DFT results

| Crystal | Space group | Functional | Compression modulus [GPa] |
|---|---|---|---|
| Zn7S5Te2 | R3m | PET-MAD-S 1.6 (machine-learned potential) | 65 |